We ran r2SCAN+rVV10 with HSE06 band edges on the PbF4 (001)/MgF2 (100) interface and found that its VBM of PbF4 relative to MgF2 is 0.909 eV and its CBM of PbF4 relative to MgF2 is -4.97 eV.
When an IrO2 (100)/La3TaO7 (001) junction is calculated with r2SCAN+rVV10, the shortest nearest-neighbor distance across the interface is 1.99 angstrom and the interface dipole is 0.558 eV.
We ran r2SCAN with HSE06 band edges on CdS (0001) covered by V3Si (remark: this method failed a lab check: a barrier's change between two contacts on one III–V crystal; this method failed a lab check: a barrier's change between two nitrides or other such compounds on Si or Ge) and found that its n-type SBH is -0.328 eV and its p-type SBH is 2.49 eV.
When a MgGeP2 (110)/Ca2Sn (001) junction is calculated with r2SCAN+rVV10, the work per unit area to separate the interface into two free surfaces is 1.38 J/m^2, the shortest nearest-neighbor distance across the interface is 2.63 angstrom and the interface dipole is 1.60 eV.
When the Li3TeO3(OH) bilayer is calculated with r2SCAN+rVV10 (remark: this method failed a lab check: normal stiffness), the normal traction–separation stiffness is 63.0 GPa/nm.
We ran r2SCAN+rVV10 with HSE06 band edges on the MgS (100)/AlInP2 (100) [zincblende (110)] interface, fit 2 and found that its VBM of MgS relative to AlInP2 is -1.58 eV and its CBM of MgS relative to AlInP2 is 0.0709 eV.
We ran r2SCAN+rVV10 on a PdCoO2 (01-15)/PtO2 (110) junction (remark: this method failed a lab check: work of separation) and found that its work per unit area to separate the interface into two free surfaces is 2.31 J/m^2.
Experimentally, the interface of SrTiO3 with LaAlO3 has a valence band offset of 0.35 eV (SrTiO3's edge is the higher, LaAlO3 film grown by molecular beam epitaxy on SrTiO3, core-level photoemission). When the SrTiO3 (110)/cubic LaAlO3 (110) interface is calculated with r2SCAN+rVV10 with HSE06 band edges, the VBM of SrTiO3 relative to LaAlO3 is 0.0297 eV and the CBM of SrTiO3 relative to LaAlO3 is -1.50 eV.
When Fd-3m MgAl2O4(111) on P63/mmc WSe2(0001) is calculated with r2SCAN+rVV10, the work per unit area to separate the interface into two free surfaces is 0.742 J/m^2, the shortest nearest-neighbor distance across the interface is 2.41 angstrom and the interface dipole is -0.305 eV.
We ran r2SCAN+rVV10 with HSE06 band edges on the trigonal La2O3 (0001)/Sr2PdO3 (001) interface and found that its VBM of La2O3 relative to Sr2PdO3 is -0.421 eV and its CBM of La2O3 relative to Sr2PdO3 is 2.82 eV.
When NdMg3Pt2 (P6/mmm) (partner: Mg(0001)) is calculated with r2SCAN+rVV10, the Wad on Mg(0001) (r²SCAN+rVV10) is 1.94 J/m^2 and the ratio of work of adhesion to work of cohesion for the interface with Mg(0001) (DFT, r2SCAN+rVV10) is 1.37.
We ran r2SCAN+rVV10 on a PtSi (100)/CuSbS2 (001) junction and found that its shortest nearest-neighbor distance across the interface is 2.19 angstrom and its interface dipole is 0.951 eV.